According to an optimally tuned hybrid (PBE-based, with a spin-orbit correction), ZrThBa2O6 in P21/c has a calculated excess of the least direct gap over the band gap, by the optimally tuned hybrid of 0.03 eV.

At the r²SCAN level, Ni16Co13 in I-43m shows a bulk modulus of 214 GPa.

According to HSE06+D3, HgW2Te4 in R-3m has a net magnetic moment of 0.00 μB/atom.

According to r²SCAN, HfNiLa2O6 in P21/c has a net magnetic moment of 0.00 μB/atom.